Calculated properties

With G0W0@ωB97X-D3(BJ)//ωB97X-D3(BJ), we obtain for gaseous TiF2Cl (name: chlorodifluorotitanium) (remark: not checked against measurements) a binding energy of occupied level 1, counted from the highest, with levels of like energy grouped of 9.8 eV, a binding energy of occupied level 2, counted from the highest, with levels of like energy grouped of 12.4 eV, a binding energy of occupied level 3, counted from the highest, with levels of like energy grouped of 13.3 eV, a binding energy of occupied level 4, counted from the highest, with levels of like energy grouped of 13.4 eV, a binding energy of occupied level 5, counted from the highest, with levels of like energy grouped of 15.3 eV and a binding energy of occupied level 6, counted from the highest, with levels of like energy grouped of 15.7 eV.
With G0W0@ωB97X-D3(BJ)//ωB97X-D3(BJ), we obtain for gaseous TiCpF3 (name: (cyclopentadienyl)trifluorotitanium) (remark: not checked against measurements) a binding energy of occupied level 1, counted from the highest, with levels of like energy grouped of 10.0 eV, a binding energy of occupied level 2, counted from the highest, with levels of like energy grouped of 13.9 eV, a binding energy of occupied level 3, counted from the highest, with levels of like energy grouped of 14.2 eV, a binding energy of occupied level 4, counted from the highest, with levels of like energy grouped of 14.2 eV, a binding energy of occupied level 5, counted from the highest, with levels of like energy grouped of 14.2 eV and a binding energy of occupied level 6, counted from the highest, with levels of like energy grouped of 14.7 eV.
With G0W0@ωB97X-D3(BJ)//ωB97X-D3(BJ), we obtain for gaseous C2F3I (name: trifluoroiodoethylene) a binding energy of occupied level 1, counted from the highest, with levels of like energy grouped of 9.6 eV, a binding energy of occupied level 2, counted from the highest, with levels of like energy grouped of 10.7 eV, a binding energy of occupied level 3, counted from the highest, with levels of like energy grouped of 11.6 eV, a binding energy of occupied level 4, counted from the highest, with levels of like energy grouped of 13.7 eV, a binding energy of occupied level 5, counted from the highest, with levels of like energy grouped of 16.1 eV and a binding energy of occupied level 6, counted from the highest, with levels of like energy grouped of 16.8 eV.
Calculations on gaseous C3H8 (name: propane) with G0W0@ωB97X-D3(BJ)//ωB97X-D3(BJ) yield a binding energy of occupied level 1, counted from the highest, with levels of like energy grouped of 12.2 eV, a binding energy of occupied level 2, counted from the highest, with levels of like energy grouped of 12.3 eV, a binding energy of occupied level 3, counted from the highest, with levels of like energy grouped of 13.8 eV, a binding energy of occupied level 4, counted from the highest, with levels of like energy grouped of 14.2 eV, a binding energy of occupied level 5, counted from the highest, with levels of like energy grouped of 15.4 eV and a binding energy of occupied level 6, counted from the highest, with levels of like energy grouped of 16.0 eV.
With G0W0@ωB97X-D3(BJ)//ωB97X-D3(BJ), we obtain for gaseous IrCp(CO)(thf) (name: carbonyl(cyclopentadienyl)(tetrahydrofuran)iridium) (remark: not checked against measurements) a binding energy of occupied level 1, counted from the highest, with levels of like energy grouped of 6.0 eV, a binding energy of occupied level 2, counted from the highest, with levels of like energy grouped of 7.1 eV, a binding energy of occupied level 3, counted from the highest, with levels of like energy grouped of 8.0 eV, a binding energy of occupied level 4, counted from the highest, with levels of like energy grouped of 8.4 eV, a binding energy of occupied level 5, counted from the highest, with levels of like energy grouped of 9.4 eV and a binding energy of occupied level 6, counted from the highest, with levels of like energy grouped of 9.8 eV.
With G0W0@ωB97X-D3(BJ)//ωB97X-D3(BJ), we obtain for gaseous Ga(NH2)(NHtBu)2 (name: amidobis(tert-butylamido)gallium) a binding energy of occupied level 1, counted from the highest, with levels of like energy grouped of 8.2 eV.
With G0W0@ωB97X-D3(BJ)//ωB97X-D3(BJ), we obtain for gaseous AlH(vinyl) (name: hydrido(vinyl)aluminium) (remark: not checked against measurements) a binding energy of occupied level 1, counted from the highest, with levels of like energy grouped of 7.8 eV, a binding energy of occupied level 2, counted from the highest, with levels of like energy grouped of 10.5 eV, a binding energy of occupied level 3, counted from the highest, with levels of like energy grouped of 10.6 eV, a binding energy of occupied level 4, counted from the highest, with levels of like energy grouped of 11.0 eV, a binding energy of occupied level 5, counted from the highest, with levels of like energy grouped of 12.7 eV and a binding energy of occupied level 6, counted from the highest, with levels of like energy grouped of 13.3 eV.
Calculations on gaseous RhCp(CO)(NMe3) (name: carbonyl(cyclopentadienyl)(trimethylamine)rhodium) with G0W0@ωB97X-D3(BJ)//ωB97X-D3(BJ) (remark: not checked against measurements) yield a binding energy of occupied level 1, counted from the highest, with levels of like energy grouped of 6.2 eV, a binding energy of occupied level 2, counted from the highest, with levels of like energy grouped of 7.1 eV, a binding energy of occupied level 3, counted from the highest, with levels of like energy grouped of 7.9 eV, a binding energy of occupied level 4, counted from the highest, with levels of like energy grouped of 8.7 eV, a binding energy of occupied level 5, counted from the highest, with levels of like energy grouped of 8.8 eV and a binding energy of occupied level 6, counted from the highest, with levels of like energy grouped of 9.5 eV.
With G0W0@ωB97X-D3(BJ)//ωB97X-D3(BJ), we obtain for gaseous TaCl3Br2 (name: dibromotrichlorotantalum) (remark: not checked against measurements) a binding energy of occupied level 1, counted from the highest, with levels of like energy grouped of 10.9 eV, a binding energy of occupied level 2, counted from the highest, with levels of like energy grouped of 11.3 eV, a binding energy of occupied level 3, counted from the highest, with levels of like energy grouped of 11.5 eV, a binding energy of occupied level 4, counted from the highest, with levels of like energy grouped of 11.6 eV, a binding energy of occupied level 5, counted from the highest, with levels of like energy grouped of 11.7 eV and a binding energy of occupied level 6, counted from the highest, with levels of like energy grouped of 12.5 eV.
Calculations on gaseous Ta(OH)3 (name: trihydroxotantalum) with G0W0@ωB97X-D3(BJ)//ωB97X-D3(BJ) (remark: not checked against measurements) yield a binding energy of occupied level 1, counted from the highest, with levels of like energy grouped of 6.0 eV, a binding energy of occupied level 2, counted from the highest, with levels of like energy grouped of 12.3 eV, a binding energy of occupied level 3, counted from the highest, with levels of like energy grouped of 12.9 eV, a binding energy of occupied level 4, counted from the highest, with levels of like energy grouped of 17.5 eV, a binding energy of occupied level 5, counted from the highest, with levels of like energy grouped of 18.3 eV and a binding energy of occupied level 6, counted from the highest, with levels of like energy grouped of 30.7 eV.
Calculations on gaseous SiH (name: silylidyne radical) with G0W0@ωB97X-D3(BJ)//ωB97X-D3(BJ) (remark: not checked against measurements) yield a binding energy of occupied level 1, counted from the highest, with levels of like energy grouped of 8.0 eV, a binding energy of occupied level 2, counted from the highest, with levels of like energy grouped of 10.2 eV, a binding energy of occupied level 3, counted from the highest, with levels of like energy grouped of 10.7 eV, a binding energy of occupied level 4, counted from the highest, with levels of like energy grouped of 15.9 eV and a binding energy of occupied level 5, counted from the highest, with levels of like energy grouped of 16.6 eV.
Calculations on gaseous MoCl5(SMe) (name: pentachloro(methanethiolato)molybdenum) with G0W0@ωB97X-D3(BJ)//ωB97X-D3(BJ) (remark: not checked against measurements; spin-contaminated) yield a binding energy of occupied level 1, counted from the highest, with levels of like energy grouped of 9.2 eV, a binding energy of occupied level 2, counted from the highest, with levels of like energy grouped of 10.1 eV, a binding energy of occupied level 3, counted from the highest, with levels of like energy grouped of 10.6 eV, a binding energy of occupied level 4, counted from the highest, with levels of like energy grouped of 11.0 eV, a binding energy of occupied level 5, counted from the highest, with levels of like energy grouped of 11.3 eV and a binding energy of occupied level 6, counted from the highest, with levels of like energy grouped of 11.5 eV.